Task: estimate the optB86b-vdW result for As substituting for Ge in diamond-cubic Ge in Fd-3m (1 in 32) (remark: doubtful: it includes the strain energy of another functional's geometry).
Answer: substitution energy 0.54 eV